nickel disilicide (NiSi<sub>2</sub>) (Fm-3m), titanium on the silicon site (Ti<sub>Si</sub>) by RPBE (remark: not checked against measurements; the real crystal may never be dilute in its defects) -> relative formation energy of Ti (most stable site = 0) under extreme Si-rich conditions, at which a native defect forms at no energy cost 0.69 eV